First-principles data

## cubic boron nitride, arsenic at an interstitial site (As_i), q = +3, n_def = 1 × 10²⁰ cm⁻³, no scattering by free carriers
HSE06 (partly with r2SCAN force constants) + T-matrix and Boltzmann transport results
remark: the same calculation in r2SCAN missed its lab check on dopants that give free carriers; the defect's scattering is probably a little low
300 K lattice thermal conductivity with phonon MFPs boundary-limited to 20 nm: 46.5 W m⁻¹ K⁻¹
300 K lattice thermal conductivity with phonon MFPs boundary-limited to 100 nm: 89.5 W m⁻¹ K⁻¹
300 K lattice thermal conductivity with phonon MFPs boundary-limited to 1000 nm: 136 W m⁻¹ K⁻¹

## diamond (carbon), substitutional molybdenum atom (Mo_C), q = -1, S = 1/2, no scattering by free electrons or holes
r2SCAN + T-matrix and Boltzmann transport results
remark: this method missed its lab check on dopants that give free carriers; leaves out scattering by the defect's spin or reorientation; rough, as its electronic state depends on the k-points; the force constants are rough
kL (300 K, defect conc. 1e17 cm⁻³): 2310 W m⁻¹ K⁻¹
lattice thermal conductivity (LTC) with 1 × 10^18 defects/cm^3 at T = 300 K: 2130 W m⁻¹ K⁻¹
kL (300 K, defect conc. 1e19 cm⁻³): 1420 W m⁻¹ K⁻¹
lattice contribution to the thermal conductivity at 300 K with 1 × 10²⁰ defects per cm³: 457 W m⁻¹ K⁻¹

## diamond cubic elemental silicon, substitutional fluorine atom (F_Si), neutral charge state, 1 unpaired electron, off-site F, resembling a vacancy–interstitial pair
PBEsol (partly with r2SCAN force constants) + T-matrix and Boltzmann transport results
remark: the same calculation in r2SCAN missed its lab check; leaves out scattering by the defect's spin or reorientation; rough, as it's largely extrapolated to long waves; rough, as its spin state depends on the k-points; rough, as an atom is too loosely held to be harmonic
phonon heat conductivity for 1 × 10²¹ defects per cubic centimeter at 300 K: 11.3 W m⁻¹ K⁻¹

## wurtzite aluminium nitride, zinc at an interstitial site (Zn_i), neutral defects, 1 × 10²⁰ cm⁻³, directionally averaged
r2SCAN + T-matrix and Boltzmann transport results
remark: this method missed its lab check
300 K lattice thermal conductivity with phonon MFPs boundary-limited to 20 nm: 25.1 W m⁻¹ K⁻¹
300 K lattice thermal conductivity with phonon MFPs boundary-limited to 100 nm: 46.7 W m⁻¹ K⁻¹
300 K lattice thermal conductivity with phonon MFPs boundary-limited to 1000 nm: 70.2 W m⁻¹ K⁻¹